According to PBEsol (partly with r2SCAN force constants) + T-matrix, Ta in an interstitial position in zinc-blende SiC (defect charge of +3) (remark: not checked against measurements; the defect's scattering is probably a little low; a weak resonance can come from the cell's size; from a small supercell, whose images affect the defect strongly; rough, as a distortion around the defect is nearly unstable) has a resonance frequency for phonon scattering of 2.6 THz.